Simulation summary

## monoclinic Ga$_{2}$O$_{3}$, carbon interstitial defect (C$_{i}$), charge +3, spin 1/2, about Cs symmetry, nucleus: Ga with 6 O at 1.87 to 2.16 Å, 2.56 Å from the atom with the most spin
r2SCAN on HSE06 geometries results
remark: this charge is never the stable one; the sign means little, as η is near 1
⁶⁹Ga quadrupolar coupling constant C$_{Q}$: 21.6 MHz

## YAG (Y$_{3}$Al$_{5}$O$_{12}$), boron substituting for yttrium (B$_{Y}$)
DD-RSH-CAM results
zero-phonon line for electron capture in charge state +1: 5.60 eV
relaxation energy for electron capture in charge state +1: 1.64 eV
average phonon energy ⟨ħω⟩ for electron trapping at a defect of charge +1: 66 meV
S (Huang–Rhys, lower bound) for e⁻ capture at q = +1: 24.9
classical electron capture barrier for charge state +1: 2.38 eV
luminescence band maximum for radiative capture of an electron by the defect with charge +1: 3.96 eV